Computed values

* 2H-NbSe2: LDA calculated bandgap 0.00 eV; vs measured: band gap 0 eV (2H, a metal, no gap)